Zn_2/NH-TiN(111) (full NH layer on the next N sites), lowest form found, unreacted with the surface by PBEsol (remark: the same calculation in r2SCAN+rVV10 missed its lab check; an idealized termination) → energy released per atom when isolated adatoms aggregate into the cluster (positive if exothermic) 0.08 eV, E_(N−1) + E_1 − E_N (adsorbed clusters and isolated adatom) 0.15 eV, energy per atom above the bulk-metal reference 1.37 eV, E_b = (E_slab + n E_atom − E_cluster/slab)/n 0.21 eV